Calculations on an N atom (bonded to H and 2 C, and to Hf of the surface) of intact adsorbed HNMe2 on bare monoclinic HfO2(001) (coverage 0.95 per nm²) with HSE06 ΔSCF on r2SCAN+rVV10 geometries (remark: not checked against measurements; the surface is metastable, as it has a lower form) yield a N 1s core-level shift with respect to N with H and 2 C neighbors in free HNMe2 of 1.08 eV.